NiPtGa4 [P4/mmm]; r²SCAN; electrons per atom (filled shells, Ni 3d): 8.9; band centre from the Fermi level (filled shells, Ni 3d): -2.21 eV; electrons per atom (filled shells, Pt 5d): 8.9; band centre from the Fermi level (filled shells, Pt 5d): -3.99 eV; electrons per atom (filled shells, Ga 4s): 1.1; band centre from the Fermi level (filled shells, Ga 4s): -6.78 eV
Ta2Nb5Au [I4/mmm]; r²SCAN; states at the Fermi level: 0.82 per eV per atom
zinc gallium telluride [I-42m]; r2SCAN shifted to the HSE06 gap + SOC; refractive index at long wavelengths: 3.02; electronic permittivity: 9.13; refractive index at 589 nm: 3.51; birefringence at long wavelengths: 0.033; birefringence at 589 nm: 0.056; onset of direct absorption at 1 per μm: 1.28 eV
Ba3Zn2Si2 [C2/m]; r²SCAN; interband ε2 (0.5 eV): 36; interband ε2 (0.75 eV): 21; interband ε2 (1 eV): 14; interband ε2 (1.25 eV): 12; interband ε2 (1.5 eV): 13; interband ε2 (2 eV): 13
Rb2HgTeS [P2_1/m]; r2SCAN+rVV10; elastic constant (C11): 23.9 GPa; elastic constant (C12): 12.0 GPa; elastic constant (C13): 10.3 GPa; elastic constant (C22): 42.9 GPa; elastic constant (C23): 13.1 GPa; elastic constant (C33): 20.5 GPa
La5Co2Sn [I4/mcm]; r²SCAN; largest spin moment within a sphere: 1.16 μB; best other order less best altermagnet: -23 meV per magnetic atom
Cs2NaPa3S8 [R3m]; r2SCAN+rVV10; site moments (Pa): 0.59 μB
orthorhombic BiSbSe3 [Pnma]; r2SCAN+rVV10; elastic constant (C44): 26.9 GPa; elastic constant (C55): 19.5 GPa; elastic constant (C66): 5.7 GPa
Cs3La2CeSe6 [C2/m]; r2SCAN+rVV10; energy above hull: 0.0 meV/atom; cohesive energy: 4.68 eV/atom; density: 5.03 g/cm³
Zr2CoGa2 [C2/m]; r²SCAN (remark: metallic, and in good metals electrons carry most of the heat); bulk over shear modulus: 1.97; longitudinal sound speed: 5.36 km/s; transverse sound speed: 2.95 km/s; mean sound speed: 3.29 km/s; Debye temperature: 378 K; minimum lattice thermal conductivity: 0.94 W/(m K)
MgCoRhGa [F-43m]; r²SCAN; interband ε2 (3 eV): 8.5; interband ε2 (5 eV): 8.9
Cu2HfS3 [P2_1/m]; r²SCAN; elastic constant (C46): 2.4 GPa
HfTi3Bi2As2 [P3m1]; r²SCAN; field gradient Vzz (Hf): -3.16 ×10²¹ V/m²; field gradient's asymmetry (Hf): 0.00; quadrupole coupling size (Hf): 258 MHz; highest NQR line (Hf): 55.3 MHz
BaCu3Rh4O12 [Im-3]; r²SCAN; hydrostatic bulk modulus: 227 GPa
Ra2BiI [R-3m]; r2SCAN+rVV10; nearest neighbours (Ra–Bi): 3.57 Å; nearest neighbours (Ra–I): 3.83 Å
BaMoCoP2 [I-4m2]; r²SCAN; electrons per atom (filled shells, Ba 5p): 6.0; band centre from the Fermi level (filled shells, Ba 5p): -14.08 eV; electrons per atom (filled shells, Mo 4d): 5.6; band centre from the Fermi level (filled shells, Mo 4d): -2.82 eV; electrons per atom (filled shells, Co 3d): 7.9; band centre from the Fermi level (filled shells, Co 3d): -2.15 eV
Mg2RhCu3 [R-3m]; r²SCAN; shear modulus: 48.2 GPa; Young's modulus: 127 GPa; Poisson ratio: 0.32; density: 6.56 g/cm³; hydrostatic bulk modulus: 120 GPa; universal anisotropy index: 0.29
Pr2SmN3 [P-3m1]; r²SCAN; volume: 17 Å³ per atom
Pt5ZnAs [P4/mmm]; r²SCAN; electrons per atom (filled shells, As 4p): 3.5; band centre from the Fermi level (filled shells, As 4p): -5.43 eV
Fe3AgN [Pm-3m]; r²SCAN; states at the Fermi level per eV per atom of its element (Fe 3d): 0.74; states at the Fermi level per eV per atom of its element (Ag 4d): 0.055; states at the Fermi level per eV per atom of its element (N 2p): 0.054
CaLa4Au5 [P4/mmm]; r²SCAN; unscreened plasma energy of free electrons: 4.58 eV; least unscreened plasma energy over polarisations: 3.78 eV; lowest plasmon: 11.65 eV; plasmonic quality −ε1/ε2 at 633 nm: 0.50; sunlight absorbed by an opaque piece: 36 %; daylight through a 10 nm film: 40 %
KNbS4 [C2/c]; r2SCAN+rVV10; nearest neighbours (S–S): 2.06 Å; nearest neighbours (Nb–S): 2.39 Å; nearest neighbours (K–S): 3.17 Å
V4C2SbS [P-6m2], 121Sb Mössbauer spectrum; r²SCAN; isomer shift against InSb (Sb): -0.07 mm/s; quadrupole coupling (Sb): 10.76 mm/s; field gradient Vzz (Sb): -24.5 ×10²¹ V/m²; field gradient's asymmetry (Sb): 0.00
DyFe3(BO3)4 [P3_121]; r2SCAN+U; bulk modulus: 166 GPa